First-principles data

formula, system, theory, remark, result
*SiH2N(CH3)2 → *SiHN(CH3)2 + *H on Mo3Si(110) (Si-terminated), -, optB88-vdW//rev-vdW-DF2, not checked against measurements, energy of reaction with all species adsorbed separately 0.36 eV
hydroxylated m-ZrO2(-111) with 4.5 × 10¹⁴ bridging OH/cm², "reaction O-H* + Hf(NMe2)4 → O-Hf(NMe2)3* + HNMe2 (Hf(NMe2)4 = tetrakis(dimethylamido)hafnium) at a full inhibitor layer of butanal (bound by butanal + H* → C4H9O*; 3.0 per nm²), in-plane cell area 1.33 nm²", r2SCAN+rVV10, not checked against measurements, energy of the adsorbed products relative to the separated reactants -1.15 eV
the reaction SiH2CH3* → SiHCH3* + H* on Si-terminated CoSi2(111), -, optB88-vdW//rev-vdW-DF2, not checked against measurements, energy of reaction with all species adsorbed separately -0.29 eV
H transfer from adsorbed Hacac to the Mo(111) surface to form adsorbed acetylacetonate, "Hacac: acetylacetone (enol), acac: acetylacetonate", optB88-vdW//rev-vdW-DF2, not checked against measurements, energy of reaction with all species adsorbed separately -1.10 eV
a-SiO2 with a surface OH coverage of 4.1 per nm², "reaction O-H* + BCl3 → O-BCl2* + HCl, in-plane cell area 1.45 nm²", rev-vdW-DF2//r2SCAN+rVV10, not checked against measurements; one patch of a glass that a learned potential made; the slab has a lower form, energy of the adsorbed products relative to the separated reactants -0.75 eV; ΔEr for non-interacting reactants going to non-interacting products -0.42 eV; energy required to desorb the gaseous product 0.33 eV
reaction Ir(C2H4)2(acac)* → Ir(C2H4)(acac)* + C2H4* on Ir(111), acac: acetylacetonate, rev-vdW-DF2, this method puts whole depositions too far uphill, energy of reaction with all species adsorbed separately -0.75 eV
the reaction C2H6* → 2 CH3* on Si-terminated IrSi(011) (axes b < a < c), -, RPBE//rev-vdW-DF2, not checked against measurements, energy of reaction with all species adsorbed separately -0.84 eV
*Al(CH3)BrCl → *Al(CH3)Cl + *Br on Al3Ta(110) (Al-terminated), -, rev-vdW-DF2, this method puts whole depositions too far uphill, energy of reaction with all species adsorbed separately 0.39 eV